Compound  Space group  Case  Method  Remark  CBM depth below vacuum [eV]
melilite-type Ba2CoGe2O7  -  (101) surface, terminated by O (out of GeO), with Ba, 2 O, Ge (out of GeO) and CoO beneath, from the bulk band edges  r2SCAN+U  -  1.78
CsFe2Se3  Cmcm  (130) surface, ending in Se over Se, from the bulk band edges  r2SCAN+rVV10  -  3.99
LaMgB3O7  #67  (110) surface, terminated by a half-occupied layer of BO, with O beneath, from the bulk band edges  r²SCAN  -  3.16
ordered Ge0.3125Si0.6875  #1  (010) surface, Ge-terminated, with Si and Ge beneath, from the bulk band edges  r²SCAN  -  4.24
SrAl2O4  P21  (001) surface, ending in Sr over O, from the bulk band edges  r²SCAN  -  0.41
brannerite-type ZnV2O6  C2/m  (201) surface, ending in O over O, from the bulk band edges  r²SCAN  -  6.08
BaTe2  Pnma  (001) surface, ending in Te over Ba, from the bulk band edges  r2SCAN+rVV10  -  3.29
Cs2RbFe(CN)6  #14  (010) surface, terminated by N (out of CN2), with CN (out of CN2), C, Cs, N, C, RbFe, C, N, Cs, C, CN2, CN2 and C beneath, from the bulk band edges  r²SCAN  -  5.74
BiCuPdS3  #19  (001) surface, Cu-terminated, with 2 S beneath, from the bulk band edges  r²SCAN  -  4.57
Al2WO6  #162  (11-20) surface, terminated by 3 O, with Al2W beneath, from the bulk band edges  r²SCAN  -  5.23
wurtzite BeTe  #186  (21-30) surface, BeTe-terminated, with BeTe beneath, from the bulk band edges  r²SCAN  -  2.71
Dy3CuGeS7  #173  (10-10) surface, terminated by a half-occupied layer of Cu, with 2 S beneath, from the bulk band edges  HSE  4f levels left out  3.27